{"formula": "rhombohedral ZrCu9In2", "sg": "R-3m, #166", "case": "neutral missing copper atom (V_Cu) (site 2 of 3), 36-atom cell", "xc": "r²SCAN", "mean radial displacement of the defect's first coordination shell (positive outward) [Å]": -0.124, "largest displacement of a host atom [Å]": 0.170}
{"formula": "BaFeP", "sg": "P4/nmm", "case": "neutral Ba vacancy, 24-atom cell", "xc": "PBEsol", "mean radial displacement of the defect's first coordination shell (positive outward) [Å]": 0.000, "largest displacement of a host atom [Å]": 0.033}
{"formula": "CrRh2Ni5", "sg": "Pbam", "case": "neutral Rh-on-Ni antisite (site 1 of 3), 32-atom cell", "xc": "r²SCAN", "mean radial displacement of the defect's first coordination shell (positive outward) [Å]": 0.030, "largest displacement of a host atom [Å]": 0.059}
{"formula": "Ta2WV3C6", "sg": "C2/m", "case": "neutral Ta vacancy, 24-atom cell", "xc": "r²SCAN", "mean radial displacement of the defect's first coordination shell (positive outward) [Å]": 0.008, "largest displacement of a host atom [Å]": 0.173}
{"formula": "TiPd9Al2", "sg": "P4/mmm", "case": "neutral Pd vacancy (site 2 of 4), 48-atom cell", "xc": "r²SCAN", "mean radial displacement of the defect's first coordination shell (positive outward) [Å]": -0.084, "largest displacement of a host atom [Å]": 0.317}
{"formula": "trigonal FeAlF6", "sg": "P-31c, #163", "case": "neutral aluminum on the iron site (Al_Fe), 48-atom cell", "xc": "HSE06", "mean radial displacement of the defect's first coordination shell (positive outward) [Å]": -0.102, "largest displacement of a host atom [Å]": 0.103}
{"formula": "Ag2ZnAsS4", "sg": "I-4", "case": "neutral Ag-on-As antisite, 32-atom cell", "xc": "r²SCAN", "mean radial displacement of the defect's first coordination shell (positive outward) [Å]": 0.114, "largest displacement of a host atom [Å]": 0.329}
{"formula": "monoclinic MgCd2ZnSe4", "sg": "Pm, #6", "case": "neutral zinc on the magnesium site (Zn_Mg), 32-atom cell", "xc": "r²SCAN", "mean radial displacement of the defect's first coordination shell (positive outward) [Å]": -0.092, "largest displacement of a host atom [Å]": 0.100}
{"formula": "tetragonal ScRu2P2", "sg": "I4/mmm, #139", "case": "neutral missing ruthenium atom (V_Ru), 25-atom cell", "xc": "r²SCAN", "mean radial displacement of the defect's first coordination shell (positive outward) [Å]": -0.098, "largest displacement of a host atom [Å]": 0.099}
{"formula": "KScSeTe", "sg": "R3m", "case": "neutral Te vacancy, 28-atom cell", "xc": "r²SCAN", "mean radial displacement of the defect's first coordination shell (positive outward) [Å]": 0.160, "largest displacement of a host atom [Å]": 0.161}
{"formula": "tetragonal Ge3Si2", "sg": "I-4m2, #119", "case": "neutral germanium on the silicon site (Ge_Si) (site 1 of 2), 30-atom cell", "xc": "r²SCAN", "mean radial displacement of the defect's first coordination shell (positive outward) [Å]": 0.039, "largest displacement of a host atom [Å]": 0.039}
{"formula": "monoclinic BaSr2CaSe4", "sg": "P2/m, #10", "case": "neutral calcium on the barium site (Ca_Ba), 32-atom cell", "xc": "r²SCAN", "mean radial displacement of the defect's first coordination shell (positive outward) [Å]": -0.144, "largest displacement of a host atom [Å]": 0.150}
{"formula": "tetragonal Ca2Pt3InGa4", "sg": "P-4m2, #115", "case": "neutral missing platinum atom (V_Pt) (8-fold site), 30-atom cell", "xc": "r²SCAN", "mean radial displacement of the defect's first coordination shell (positive outward) [Å]": 0.064, "largest displacement of a host atom [Å]": 0.179}
{"formula": "tetragonal In2GaAl2N5", "sg": "I-4m2, #119", "case": "neutral missing nitrogen atom (V_N) (next to 2 Al and 2 In), 50-atom cell", "xc": "r²SCAN", "mean radial displacement of the defect's first coordination shell (positive outward) [Å]": 0.012, "largest displacement of a host atom [Å]": 0.229}
{"formula": "ZrNiInSe3", "sg": "Cmcm", "case": "neutral Zr vacancy, 36-atom cell", "xc": "r²SCAN", "mean radial displacement of the defect's first coordination shell (positive outward) [Å]": 0.051, "largest displacement of a host atom [Å]": 0.690}
{"formula": "cubic FeZrF6", "case": "neutral missing zirconium atom (V_Zr), 32-atom cell", "xc": "r²SCAN", "mean radial displacement of the defect's first coordination shell (positive outward) [Å]": 0.275, "largest displacement of a host atom [Å]": 0.275}